First-principles data

## HfSiC2 (P63mc), neutral H in an interstitial position, +0.8% biaxial strain in the (0001) plane of the ordered structure, 32-atom supercell, referenced to the pure elements
r2SCAN results
energy of formation: 1.00 eV

## SiO2 (P6322), neutral O vacancy (site 1 of 2), 36-atom cell, O-rich
PBE results
energy of formation: 5.05 eV

## rock-salt magnesium selenide, neutral Mg self-interstitial, supercell size: 32 atoms, chemical potential limit: Se-rich
PBEsol results
energy of formation: 6.17 eV

## β-Nb2N (P-31m), neutral Nb vacancy, 27-atom cell, Nb-rich
PET-OMat-S (machine-learned potential) results
energy of formation: 2.31 eV

## WMo3S4Se4 (Pm), neutral missing Se atom (site 4 of 4), vs. pure elements, 24 atoms/cell
TPSS results
remark: doubtful: it includes the strain energy of another functional's geometry
energy of formation: 2.73 eV

## GeSi2C2Sn (P3m1), neutral Si antisite on the Sn site (site 2 of 2), vs. pure elements, 36 atoms/cell
PBE results
energy of formation: -1.47 eV

## GeSi3O8 (P2/m), neutral Ge antisite on the Si site (site 2 of 2), vs. pure elements, 72 atoms/cell
PBE results
energy of formation: 3.13 eV

## Sn2Si3Ge5 (Cm), neutral missing Si atom (next to 4 Ge), vs. pure elements, 30 atoms/cell
PBE+D3(BJ) results
remark: doubtful: it includes the strain energy of another functional's geometry
energy of formation: 1.98 eV